We ran RPBE on r2SCAN geometries on an extra K atom in amorphous W2C (relaxed from the largest voids, mean over sites) (remark: the same calculation in r2SCAN missed its lab check; a learned potential made the glass; other atoms move most in some hops; single hops understate the barrier to diffusion) and found that its smallest single-jump activation barrier is 2.84 eV.